{"formula": "NiAg2Al5", "sg": "Pmm2", "xc": "MACE-MPA-0 (machine-learned potential)", "incompressibility [GPa]": 93}
{"formula": "SnSiC2", "sg": "P3m1", "xc": "DFT-PBE", "incompressibility [GPa]": 157}
{"formula": "CdZn3SO3", "sg": "Pm", "xc": "SevenNet-l3i5 (machine-learned potential)", "incompressibility [GPa]": 80}
{"formula": "CdHg2S3", "sg": "Cmc21", "xc": "PET-OMat-S+D3(BJ) (machine-learned potential)", "incompressibility [GPa]": 57}
{"formula": "HfTaNbC3", "sg": "I4mm", "xc": "DFT-PBEsol", "incompressibility [GPa]": 304}
{"formula": "SnPbO2", "sg": "P4mm", "xc": "DFT (LDA)", "incompressibility [GPa]": 46}
{"formula": "Sn3CSi12", "sg": "P3m1", "xc": "MACE-MPA-0 (machine-learned potential)", "incompressibility [GPa]": 68}
{"formula": "ordered Al0.4In0.2Ga0.4P", "sg": "Imm2", "xc": "DFT-PBE", "incompressibility [GPa]": 75}